Relaxed structures from a DFT study of Ta substituting for Sc at the Σ3 (112)[1-10] symmetric tilt grain boundary in L12 Al3Sc

They can include metastable forms and reference structures, such as a clean host or a free molecule. Learned potentials proposed many of the starting structures, and made any amorphous part.

A slab (Al180Sc59Ta, net moment 0.8 μB), relaxed in r2SCAN with the first 40 atoms held:
240
Lattice="11.5587 7.0782 0 -11.5587 7.0782 0 0 0 37.88" pbc="T T F"
Sc -2.837 4.815 17.928
Sc 2.929 4.818 17.918
Sc -2.837 11.892 17.928
Sc 2.929 11.896 17.918
Al -5.735 4.847 17.97
Al 0.047 4.75 18.023
Al 5.824 4.847 17.97
Al 0.047 11.828 18.023
Al -9.948 7.14 18.99
Al -1.516 7.138 18.99
Al 1.611 7.14 18.99
Al 10.043 7.139 18.99
Al -7.164 7.185 18.992
Al -4.304 7.18 18.992
Al 4.395 7.185 18.992
Al 7.255 7.18 18.992
Sc 0.047 2.251 20.009
Sc 0.047 9.329 20.009
Al -7.126 4.617 20.231
Al -4.346 4.615 20.234
Al 4.433 4.617 20.231
Al 7.213 4.615 20.234
Al -1.445 4.704 20.295
Al 1.534 4.707 20.292
Al -1.445 11.782 20.295
Al 1.534 11.785 20.292
Sc -2.911 2.212 20.728
Sc 2.998 2.212 20.741
Al -5.736 9.197 20.747
Al 5.823 9.198 20.747
Sc -2.911 9.29 20.728
Sc 2.998 9.29 20.741
Al -7.139 6.947 21.748
Al 4.42 6.946 21.748
Al -10.132 7.026 21.709
Al -1.352 7.026 21.714
Al 1.427 7.026 21.709
Al 10.207 7.026 21.714
Al -4.331 6.947 21.751
Al 7.228 6.947 21.751
Al -2.56 7.114 6.483
Al 8.998 7.114 6.483
Al 0.108 0.629 6.585
Al 0.108 7.707 6.585
Al -5.495 7.108 6.699
Al 6.064 7.109 6.7
Al 1.718 2.565 7.124
Al 1.717 9.643 7.124
Al -1.658 2.514 7.182
Al -7.132 9.4 7.236
Al 4.426 9.4 7.236
Al -1.657 9.592 7.182
Al -4.277 9.435 7.282
Al 7.281 9.435 7.282
Sc -0.049 4.976 7.475
Sc -0.049 12.054 7.475
Al -5.76 4.739 7.983
Al 5.798 4.739 7.983
Sc 3.022 4.82 8.019
Sc 3.022 11.898 8.019
Sc -2.984 4.816 8.106
Sc -2.984 11.895 8.106
Al -10.012 7.202 8.794
Al 1.546 7.202 8.794
Al -7.165 7.206 8.936
Al -1.416 7.204 8.917
Al 4.393 7.206 8.936
Al 10.142 7.204 8.917
Al -4.236 7.225 9.043
Al 7.322 7.225 9.043
Sc 0.058 2.498 9.682
Al 2.951 2.456 9.707
Al 2.95 9.534 9.707
Sc 0.058 9.576 9.682
Al -2.844 2.459 9.78
Sc -5.725 9.546 9.846
Al -2.844 9.538 9.78
Sc 5.834 9.546 9.846
Al -1.358 4.869 10.49
Al 1.458 4.877 10.46
Al -1.358 11.948 10.49
Al 1.458 11.955 10.46
Al -7.194 4.842 10.57
Al -4.292 4.839 10.613
Al 4.365 4.842 10.57
Al 7.267 4.839 10.613
Al 0.062 0.139 11.379
Sc -8.629 7.207 11.429
Al 0.062 7.218 11.379
Sc 2.93 7.207 11.429
Al -5.74 7.195 11.454
Sc -2.831 7.193 11.476
Al 5.819 7.195 11.454
Sc 8.727 7.193 11.477
Al 1.485 2.496 12.232
Al 1.485 9.574 12.232
Al -1.378 2.487 12.253
Al -7.184 9.548 12.297
Al -4.282 9.548 12.312
Al 4.375 9.548 12.297
Al 7.276 9.548 12.312
Al -1.378 9.566 12.254
Sc -5.737 4.84 13.09
Al -2.827 4.826 13.088
Al 2.92 4.835 13.066
Sc 5.822 4.84 13.09
Sc 0.05 4.855 13.052
Al -2.827 11.904 13.088
Sc 0.051 11.933 13.052
Al 2.92 11.913 13.066
Al -10.071 7.218 13.93
Al -7.194 7.213 13.937
Al -1.385 7.216 13.943
Al 1.488 7.218 13.929
Al 4.365 7.213 13.937
Al 10.174 7.215 13.943
Al -4.278 7.213 13.951
Al 7.28 7.213 13.951
Sc -2.842 2.479 14.847
Al 0.047 2.481 14.798
Sc 2.936 2.484 14.835
Al -5.735 9.572 14.82
Sc -2.842 9.557 14.847
Al 0.047 9.559 14.798
Sc 2.936 9.562 14.835
Al 5.824 9.572 14.82
Al -7.185 4.87 15.548
Al 1.477 4.853 15.547
Al 4.373 4.87 15.547
Al 1.477 11.931 15.547
Al -1.383 4.849 15.555
Al -4.282 4.866 15.556
Al 7.277 4.866 15.556
Al -1.383 11.928 15.555
Sc -5.735 7.219 16.416
Sc 5.824 7.219 16.415
Sc 0.047 0.117 16.476
Al -8.611 7.219 16.455
Al -2.857 7.215 16.465
Sc 0.047 7.196 16.475
Al 2.947 7.218 16.455
Al 8.702 7.215 16.465
Al -1.448 2.395 17.455
Al 1.544 2.396 17.451
Al -1.449 9.473 17.455
Al 1.544 9.474 17.451
Al -7.156 9.506 17.561
Al -4.309 9.504 17.574
Al 4.402 9.506 17.561
Al 7.25 9.504 17.573
Al -2.856 4.576 22.628
Al 2.944 4.566 22.62
Al -2.857 11.654 22.628
Al 2.943 11.653 22.623
Sc -5.737 4.566 22.657
Sc 0.043 4.614 22.652
Sc 5.823 4.562 22.656
Sc 0.042 11.695 22.653
Al -1.383 2.222 23.296
Al 1.465 2.218 23.295
Al -1.383 9.299 23.292
Al 1.463 9.298 23.287
Al -7.175 9.279 23.358
Al -4.29 9.28 23.357
Al 4.385 9.28 23.35
Al 7.269 9.28 23.352
Sc -8.63 6.973 24.238
Al -5.731 6.967 24.24
Al 0.03 6.982 24.221
Sc 2.929 6.962 24.217
Al 5.834 6.964 24.23
Al 0.037 14.063 24.228
Sc -2.85 6.97 24.265
Sc 8.721 6.971 24.264
Al -7.177 4.614 25.102
Al -4.293 4.612 25.112
Al -1.404 4.611 25.1
Al 1.486 4.605 25.093
Al 4.382 4.603 25.102
Al 7.269 4.609 25.111
Al -1.401 11.692 25.101
Al 1.487 11.695 25.093
Al -2.84 2.236 25.91
Sc 0.037 2.249 25.869
Al 2.931 2.239 25.912
Sc -5.727 9.32 25.888
Al -2.844 9.313 25.91
Sc 0.034 9.328 25.861
Al 2.931 9.317 25.864
Sc 5.835 9.32 25.879
Al 1.433 6.948 26.698
Al 4.433 6.944 26.702
Al -10.107 6.969 26.739
Al -7.146 6.965 26.742
Al -4.297 6.962 26.816
Al -1.411 6.959 26.791
Al 7.28 6.956 26.796
Al 10.165 6.964 26.809
Sc -2.849 4.564 27.57
Sc 2.933 4.614 27.581
Sc -2.84 11.642 27.57
Al 0.036 11.677 27.643
Sc 2.932 11.684 27.593
Al -5.727 4.597 27.652
Al 0.03 4.585 27.658
Al 5.839 4.583 27.668
Al -1.38 9.299 28.45
Al 1.434 9.339 28.354
Al 4.431 9.339 28.357
Al -1.38 2.228 28.466
Al 1.447 2.286 28.452
Al -4.308 9.303 28.474
Al 7.251 9.297 28.454
Al -7.14 9.364 28.455
Al 2.933 7.086 28.925
Al -8.626 7.103 29.002
Sc 0.087 6.966 29.346
Sc 5.786 6.965 29.348
Al -2.858 6.859 29.356
Al 8.727 6.86 29.352
Sc -5.799 6.956 29.404
Sc 0.109 14.034 29.399
Al -7.154 4.492 30.208
Al -4.315 4.539 30.204
Al -1.421 4.57 30.198
Al 1.451 4.576 30.243
Al 4.414 4.574 30.247
Al 7.294 4.569 30.198
Al -1.375 11.618 30.206
Al 1.462 11.573 30.205
Ta 2.932 9.226 30.551
Sc -2.875 2.138 30.913
Sc 2.936 2.13 30.934
Al 0.019 2.395 30.935
Sc -2.808 9.217 30.915
Al 0.137 9.4 30.95
Al -5.709 9.472 30.94
Al 5.73 9.398 30.955
Al -8.625 6.329 31.446
Al 2.932 6.569 31.419

A slab (Al180Sc59Ta, net moment 0.8 μB), relaxed in r2SCAN with the first 40 atoms held:
240
Lattice="11.5587 7.0782 0 -11.5587 7.0782 0 0 0 37.88" pbc="T T F"
Sc -2.837 4.815 17.928
Sc 2.929 4.818 17.918
Sc -2.837 11.892 17.928
Sc 2.929 11.896 17.918
Al -5.735 4.847 17.97
Al 0.047 4.75 18.023
Al 5.824 4.847 17.97
Al 0.047 11.828 18.023
Al -9.948 7.14 18.99
Al -1.516 7.138 18.99
Al 1.611 7.14 18.99
Al 10.043 7.139 18.99
Al -7.164 7.185 18.992
Al -4.304 7.18 18.992
Al 4.395 7.185 18.992
Al 7.255 7.18 18.992
Sc 0.047 2.251 20.009
Sc 0.047 9.329 20.009
Al -7.126 4.617 20.231
Al -4.346 4.615 20.234
Al 4.433 4.617 20.231
Al 7.213 4.615 20.234
Al -1.445 4.704 20.295
Al 1.534 4.707 20.292
Al -1.445 11.782 20.295
Al 1.534 11.785 20.292
Sc -2.911 2.212 20.728
Sc 2.998 2.212 20.741
Al -5.736 9.197 20.747
Al 5.823 9.198 20.747
Sc -2.911 9.29 20.728
Sc 2.998 9.29 20.741
Al -7.139 6.947 21.748
Al 4.42 6.946 21.748
Al -10.132 7.026 21.709
Al -1.352 7.026 21.714
Al 1.427 7.026 21.709
Al 10.207 7.026 21.714
Al -4.331 6.947 21.751
Al 7.228 6.947 21.751
Al -2.559 7.112 6.482
Al 9.002 7.112 6.48
Al 0.109 0.628 6.585
Al 0.108 7.708 6.586
Al -5.491 7.108 6.699
Al 6.072 7.107 6.698
Al 1.717 2.564 7.125
Al 1.718 9.642 7.125
Al -1.658 2.512 7.182
Al -7.132 9.399 7.235
Al 4.428 9.399 7.234
Al -1.66 9.591 7.182
Al -4.279 9.436 7.282
Al 7.282 9.435 7.283
Sc -0.051 4.976 7.473
Sc -0.051 12.053 7.474
Al -5.762 4.738 7.982
Al 5.796 4.738 7.982
Sc 3.02 4.818 8.021
Sc 3.02 11.897 8.02
Sc -2.985 4.816 8.106
Sc -2.986 11.895 8.106
Al -10.013 7.201 8.795
Al 1.546 7.201 8.795
Al -7.165 7.204 8.935
Al -1.417 7.204 8.917
Al 4.394 7.204 8.934
Al 10.141 7.204 8.917
Al -4.237 7.225 9.044
Al 7.321 7.225 9.045
Sc 0.057 2.498 9.683
Al 2.95 2.455 9.707
Al 2.95 9.533 9.707
Sc 0.057 9.576 9.682
Al -2.845 2.459 9.78
Sc -5.725 9.545 9.846
Al -2.845 9.538 9.78
Sc 5.834 9.545 9.846
Al -1.358 4.87 10.49
Al 1.458 4.877 10.461
Al -1.358 11.948 10.489
Al 1.458 11.955 10.461
Al -7.194 4.841 10.57
Al -4.293 4.839 10.613
Al 4.364 4.841 10.571
Al 7.266 4.839 10.614
Al 0.062 0.139 11.379
Sc -8.629 7.206 11.429
Al 0.062 7.218 11.379
Sc 2.93 7.207 11.429
Al -5.74 7.195 11.454
Sc -2.832 7.193 11.476
Al 5.819 7.195 11.454
Sc 8.727 7.193 11.476
Al 1.485 2.496 12.232
Al 1.485 9.574 12.231
Al -1.378 2.487 12.254
Al -7.184 9.548 12.297
Al -4.283 9.548 12.312
Al 4.374 9.548 12.297
Al 7.276 9.547 12.312
Al -1.378 9.565 12.253
Sc -5.737 4.84 13.09
Al -2.827 4.825 13.088
Al 2.92 4.835 13.066
Sc 5.822 4.84 13.09
Sc 0.05 4.855 13.052
Al -2.827 11.904 13.088
Sc 0.05 11.933 13.052
Al 2.92 11.913 13.066
Al -10.071 7.217 13.929
Al -7.194 7.213 13.938
Al -1.385 7.216 13.943
Al 1.487 7.217 13.929
Al 4.364 7.213 13.938
Al 10.174 7.216 13.943
Al -4.278 7.213 13.951
Al 7.28 7.213 13.951
Sc -2.842 2.479 14.848
Al 0.047 2.48 14.798
Sc 2.936 2.484 14.835
Al -5.735 9.572 14.82
Sc -2.842 9.557 14.848
Al 0.047 9.559 14.798
Sc 2.936 9.562 14.835
Al 5.824 9.572 14.82
Al -7.186 4.87 15.548
Al 1.477 4.853 15.547
Al 4.373 4.87 15.548
Al 1.477 11.931 15.547
Al -1.383 4.849 15.555
Al -4.282 4.866 15.555
Al 7.277 4.866 15.556
Al -1.383 11.928 15.555
Sc -5.735 7.219 16.415
Sc 5.824 7.219 16.416
Sc 0.046 0.117 16.476
Al -8.611 7.219 16.455
Al -2.857 7.215 16.465
Sc 0.047 7.195 16.475
Al 2.947 7.219 16.455
Al 8.702 7.215 16.465
Al -1.448 2.395 17.455
Al 1.544 2.396 17.451
Al -1.448 9.473 17.455
Al 1.543 9.474 17.451
Al -7.156 9.506 17.56
Al -4.309 9.503 17.572
Al 4.403 9.507 17.562
Al 7.25 9.503 17.575
Al -2.857 4.571 22.627
Al 2.942 4.573 22.624
Al -2.857 11.657 22.623
Sc 0.048 11.693 22.65
Al 2.944 11.652 22.623
Sc -5.739 4.564 22.66
Sc 0.046 4.615 22.655
Sc 5.817 4.564 22.655
Al -1.383 2.222 23.292
Al 1.466 2.219 23.293
Al -4.29 9.279 23.345
Al -1.383 9.3 23.285
Al 1.464 9.295 23.293
Al -7.174 9.278 23.356
Al 4.382 9.28 23.357
Al 7.269 9.281 23.354
Sc -8.631 6.972 24.236
Al -5.731 6.962 24.238
Sc -2.844 6.961 24.25
Al 0.036 6.981 24.227
Sc 2.929 6.972 24.236
Al 5.827 6.967 24.233
Al 0.037 14.063 24.223
Sc 8.715 6.975 24.262
Al -7.179 4.608 25.116
Al -4.292 4.606 25.11
Al -1.401 4.607 25.099
Al 1.489 4.61 25.107
Al 4.379 4.611 25.112
Al 7.263 4.618 25.091
Al -1.398 11.697 25.079
Al 1.49 11.692 25.103
Al -2.842 9.32 25.848
Al -2.842 2.24 25.907
Sc 0.036 2.247 25.865
Al 2.934 2.239 25.923
Sc -5.719 9.321 25.878
Sc 0.03 9.328 25.86
Al 2.932 9.316 25.922
Sc 5.834 9.318 25.884
Al -10.106 6.969 26.731
Al -7.14 6.959 26.729
Al 1.446 6.963 26.726
Al 4.413 6.965 26.733
Al -4.293 6.949 26.784
Al -1.396 6.952 26.777
Al 7.267 6.961 26.794
Al 10.16 6.966 26.787
Sc -2.843 11.645 27.536
Sc -2.844 4.581 27.576
Al 0.033 4.586 27.643
Sc 2.935 4.625 27.62
Al 5.833 4.596 27.625
Al 0.036 11.676 27.617
Sc 2.931 11.702 27.62
Al -5.721 4.584 27.655
Al 1.451 2.269 28.449
Al -7.134 9.345 28.438
Al -4.318 9.303 28.374
Al -1.37 9.303 28.369
Al 1.442 9.345 28.437
Al -1.372 2.23 28.462
Al 4.415 9.349 28.451
Al 7.245 9.304 28.469
Al -8.618 7.113 28.995
Al 2.924 7.113 28.993
Al 8.713 6.871 29.313
Al -2.845 6.886 29.412
Sc 5.779 6.942 29.366
Sc -5.768 6.953 29.368
Sc 0.081 6.951 29.359
Sc 0.089 14.018 29.361
Al -7.063 4.485 30.192
Al -4.275 4.531 30.194
Al -1.412 4.531 30.191
Al 1.374 4.486 30.189
Al 4.523 4.472 30.197
Al 7.315 4.564 30.167
Al -1.444 11.644 30.166
Al 1.343 11.554 30.193
Ta -2.843 9.34 30.536
Sc -2.84 2.114 30.921
Sc 2.981 2.111 30.926
Al 0.032 2.325 30.931
Sc 2.894 9.192 30.924
Al -0.118 9.418 30.95
Al 5.84 9.404 30.938
Al -5.571 9.418 30.959
Al -8.642 6.215 31.404
Al 2.949 6.217 31.402
